Within r2SCAN+D3(BJ), tetragonal Cs2Pb2BrCl5 (space group I4/mmm) (remark: doubtful: it includes the strain energy of another functional's geometry) is found to have an energy of mixing from CsPbBr3 and CsPbCl3 in the Pm-3m structure of 1.660 meV/atom.
Within LDA (VWN), tetragonal CsPbBr2Cl (space group P4/mmm) (remark: doubtful: it includes the strain energy of another functional's geometry) is found to have an energy of mixing from CsPbBr3 and CsPbCl3 in the Pm-3m structure of 0.949 meV/atom.